CaLaRhGa (Amm2) was studied in DFT-r2SCAN, where its elastic constant (C11) equals 85.4 GPa, its elastic constant (C12) equals 49.5 GPa, its elastic constant (C13) equals 42.9 GPa, its elastic constant (C22) equals 79.8 GPa, its elastic constant (C23) equals 39.4 GPa and its elastic constant (C33) equals 66.8 GPa.

Measurements on Rb2Hg3Sn2S8 (monoclinic) find a density of 4.77 g/cm³ (from X-ray cell). Rb2Hg3Sn2S8 (P2_1/c) was studied in r²SCAN+rVV10, where its energy above hull equals 8 meV/atom, its cohesive energy equals 3.01 eV/atom, its density equals 4.78 g/cm³ and its formation energy with spin-orbit coupling equals -0.654 eV/atom.